First-principles data

crystal  space group  case  theory  result
CaVCrO4  P21/c  random alloy  r2SCAN+U  mean sizes of spin moments in atomic spheres (Cr) 2.42 μB; mean sizes of spin moments in atomic spheres (V) 1.49 μB
Mn1.25Zr3.75Si3  P63/mcm  statistically disordered mixed crystal  DFT-r2SCAN  mean sizes of spin moments in atomic spheres (Zr) 0.05 μB; mean sizes of spin moments in atomic spheres (Mn) 3.63 μB